Q: What does r2SCAN+rVV10 give for Ag adsorbed on free-standing single-layer 2H-MoS₂?
A: The most stable charge with Fermi level in mid gap is 1 e.

Q: What does r2SCAN+rVV10 give for SiH₄ on the 2×1 Ge(100) surface, each dimer half SH- and half H-terminated, with the SH ends all on one side of the row (coverage 0.78 per nm², intact) (remark: not checked against measurements)?
A: The adsorption energy (negative if bound) is -0.20 eV.

Q: What does r2SCAN ΔSCF on r2SCAN+rVV10 geometries give for an N atom (in C6H19N3OTa; bonded to 2 C and Ta; N-C 1.46 Å, N-Ta 1.98 Å; one of 2 alike) of the adsorbed product of the step O-Ta(NMe2)4* + H2O → O-Ta(NMe2)3(OH)* + HNMe2 (earlier: Ta(NMe2)5 binds at O-H and loses NMe2 as HNMe2) on α-cristobalite SiO2(101) with 4.9 single silanols per nm² (coverage 0.61 per nm²) (remark: not checked against measurements; the product may have lower forms)?
A: The core-level N 1s binding-energy shift (relative to N bonded to 2 C and Ta in gaseous Ta(NMe2)5, the mean over its unlike such atoms) is 1.17 eV, the initial-state part of the N 1s shift (relative to N bonded to 2 C and Ta in gaseous Ta(NMe2)5, the mean over its unlike such atoms) is 1.63 eV and the final-state (screening) part of the N 1s shift (relative to N bonded to 2 C and Ta in gaseous Ta(NMe2)5, the mean over its unlike such atoms) is -0.46 eV.

Q: What does r2SCAN ΔSCF give for a Ga atom (with a share of the trapped electrons; neighbours O at 1.83, 1.90 and 1.95 Å; nearest metal Zn at 2.44 Å; 2.75 Å from the defect) at an O vacancy holding one H (charge -1; as H on metal; the missing O was bonded to 2 Ga and 1 Zn; nearest metals Ga at 1.8 Å, Zn at 1.9 Å, Ga at 2.7 Å, Ga at 3.1 Å and Ga at 3.4 Å) in amorphous 1:1:4 indium-gallium-zinc oxide (remark: not checked against measurements; a learned potential made the glass; it may ionize in a larger cell; metals trap two of the electrons, and in HSE06 such forms are almost never as stable as charge +1; without the cell's charged background, about 0.2 eV higher per unit of positive charge)?
A: The core-level Ga 2p binding-energy shift (relative to its element's mean in the defect-free film) is -1.00 eV.

Q: What does detailed balance with unit sticking on rev-vdW-DF2 give for Al(CH₃)₃ on Al-terminated gamma-TiAl(110) (remark: this method missed its lab check on binding energies; some starts fell apart, so it may be short-lived)?
A: The log10 of the desorption rate constant in s⁻¹ (200 °C) is 8.1, the log10 of the desorption rate constant in s⁻¹ (300 °C) is 9.7 and the log10 of the desorption rate constant in s⁻¹ (400 °C) is 10.9.

Q: What does RPBE give for nickel atom replacing aluminum at the Σ3 [11̄0](111) symmetric tilt grain boundary in RhAl of CsCl type (one solute atom per 0.61 nm²) (remark: not checked against measurements; the fracture surfaces are metastable)?
A: The Rice-Wang change in the work of separation per solute atom (negative if embrittling) (solute left where the cleavage finds it) is 0.58 eV.

Task: estimate the binary-encounter-Bethe (BEB) theory on Hartree-Fock orbitals with an ωB97M-V threshold result for gaseous AlH2(SH) (name: dihydrido(sulfanyl)aluminium) (remark: not checked against measurements).
Answer: peak total electron-impact ionization cross section 7.94 Å² and electron energy at the peak of the ionization cross section 58 eV

Task: estimate the PBEsol on r2SCAN geometries result for an extra Na atom in amorphous Al2O3 (charge +1, Fermi level at mid-gap, mean over cells' lowest sites) (remark: not checked against measurements; a learned potential made the glass).
Answer: solution energy (against bulk Na) -1.51 eV and solution energy (against a free Na atom) -2.66 eV

Q: What does GGA-PBEsol give for the Σ17 (223)[1-10] symmetric tilt grain boundary in bcc W (remark: the same calculation in r2SCAN missed its lab check)?
A: The grain boundary energy is 2.343 J/m².

Task: estimate the r2SCAN+rVV10 result for tetragonal (P42/nmc) Hf0.5Zr0.5O2 with La on 6.25% of the cation sites, Al on 6.25% of the cation sites and compensating vacancies on 3.12% of the O sites (stress-free, one quasi-random Hf14Zr14La2Al2O62 cell) (remark: the tetragonal cell is distorted, and is tetragonal only on average).
Answer: mean Born effective charge of La 4.25 e, mean Born effective charge of Hf 5.19 e, mean Born effective charge of Zr 5.29 e, mean Born effective charge of Al 3.06 e and mean Born effective charge of O -2.60 e

Task: estimate the optB88-vdW//r2SCAN+rVV10 result for butanal adsorbed on bare TiN(100) (1.16 nm² cell) (remark: not checked against measurements).
Answer: molecular adsorption energy (negative if bound) -1.39 eV

Q: What does r2SCAN-D4//ωB97X-D3(BJ) give for the gas-phase dissociative electron attachment e⁻ + SiMe3(NC4H8) → SiMe2(NC4H8)⁻ + CH3 (ligand: pyrrolidino) (remark: not checked against measurements)?
A: The thermochemical threshold energy at 0 K is 2.86 eV.

Q: What does transition-state theory on rev-vdW-DF2//r2SCAN+rVV10 give for the reaction B2H6 → B2H6* (in which its B-H bond parts) on amorphous Al2O3 with 7.2 OH per nm² (1.11 nm² cell, gas at 10 Pa) (remark: this method missed its lab check on sticking probabilities; includes a surface proton's move; one patch of a glass that a learned potential made; the slab has a lower form; with estimated vibrations)?
A: The Arrhenius activation energy of the reaction from the adsorbed state (250 °C) is 0.38 eV, the log10 of the rate constant of the reaction from the adsorbed state in s⁻¹ (250 °C) is 8.3 and the log10 of the forward rate per site in s⁻¹, ignoring the reverse reaction (250 °C) is 1.0.

Q: What does RPBE ΔSCF on r2SCAN+rVV10 geometries give for a C atom (bonded to H and 2 C; one of 5 alike) of intact adsorbed aniline on bare Al(111) slab (coverage 0.91 per nm²) (remark: not checked against measurements)?
A: The core-level C 1s binding-energy shift (relative to C bonded to H and 2 C in gaseous aniline, 1.39 and 1.39 Å from its heavy neighbours, after adding the adsorbate-free surface's work function) is -1.26 eV.

Task: estimate the HSE result for chromium at the indium position in c-indium oxide (on the In site with 6 O neighbours at a mean 2.19 Å, net spin 1 μB at charge +2 and 2 μB at charge +1) (remark: such values missed their lab check).
Answer: relaxation energy (charge +2, from the geometry of charge +1) 1.06 eV, Huang Rhys factor (charge +2, from the geometry of charge +1) 27, effective phonon energy (charge +2, along the +2/+1 configuration coordinate) 35 meV, relaxation energy (charge +1, from the geometry of charge +2) 1.25 eV, Huang Rhys factor (charge +1, from the geometry of charge +2) 35 and effective phonon energy (charge +1, along the +2/+1 configuration coordinate) 32 meV

Task: estimate the rev-vdW-DF2//r2SCAN+rVV10 result for the reaction MoO2Cl* → MoO2* + Cl* (further dissociation; following MoO2Cl2 → MoO2Cl* + Cl*; the grafted Mo is bonded to two O of the surface) on clean w-ZnO(101̄0) (1.34 nm² cell) (remark: not checked against measurements).
Answer: reaction energy 0.24 eV and reaction energy (to the product, at the best site found) -0.55 eV